At the r2SCAN+rVV10 level, amorphous Si67Al33 oxide (remark: a learned potential made the glass) shows a mass density of 2.30 g/cm^3.

According to r2SCAN+rVV10, amorphous In₀.₄₄Ga₀.₃Zr₀.₂₆Ox (remark: a learned potential made the glass; this method failed its lab check; its conductivities tend to be low) has a diffuson thermal conductivity (Allen-Feldman) at room temperature of 0.866 W m⁻¹ K⁻¹ and a coefficient of thermal diffusivity at room temperature of 0.348 mm²/s.

According to r2SCAN+rVV10, amorphous zinc indium oxide (Zn₀.₆In₀.₄O₁.₂) (remark: a learned potential made the glass) has a mass density of 6.164 g/cm^3, an E-modulus of 96.081 GPa, a mean cation coordination number of 4.644, a mean bond length ⟨d⟩ of 2.060 angstrom and a per-atom formation energy of -1.642 eV atom⁻¹.

At the a learned potential level, amorphous Ga–Sb–Te–Se (11 at.% Ga, 11 at.% Sb, 21.1 at.% Te and 56.9 at.% Se) shows a mass density of 5.006 g/cm^3 and an atomic number density ρ_0 of 32.453 atoms/nm³.

According to r2SCAN with HSE06's shift, amorphous Ge34Sb34Se32 (remark: a learned potential made the glass) has a refractive index at 1550 nm of 4.799.

According to HSE06, a Ca dopant on a Hf site (CaHf) in amorphous aluminum-hafnium-oxygen (25 at.% Al, 12.5 at.% Hf and 62.5 at.% O) (remark: this method failed its lab check; a learned potential made the glass) has a standard deviation of the thermodynamic transition level ε(0/-1) with respect to the VBM, over sites of 0.47 eV, a standard deviation of the thermodynamic transition level ε(-1/-2) with respect to the VBM, over sites of 0.27 eV and a standard deviation of the thermodynamic transition level ε(0/-2) with respect to the VBM, over sites of 0.20 eV.

According to r2SCAN+rVV10, amorphous Ge–Te–Se–S (30 at.% Ge, 26 at.% Te, 20 at.% Se and 24 at.% S) (remark: a learned potential made the glass) has a high-frequency dielectric constant ε_∞ of 7.90 and a relative permittivity ε_r (static) of 12.3.

At the r2SCAN+rVV10 level, amorphous Al-La-O-N (cation ratio Al:La = 73:27, N/(N+O) = 0.17) (remark: a learned potential made the glass) shows a phonon heat capacity C_v(500 K) in the harmonic approximation of 0.646 J g⁻¹ K⁻¹ and a phonon heat capacity C_v(600 K) in the harmonic approximation of 0.674 J g⁻¹ K⁻¹.